| Formula | Symmetry | Functional | Atomic volume [A^3/atom] |
|---|---|---|---|
| Sn3 Ta2 Ti3 Zr1 | Amm2 | optB88-vdW | 19.7 |